Computed values

A substitutional phosphorus impurity at the nitrogen site (next to 3 In and 1 Sc) in trigonal Sc₂In₃AlN₆ (P31m) (1-in-18 replacement) was studied in GGA-PBEsol, where its substitution energy E_sub equals 1.55 eV.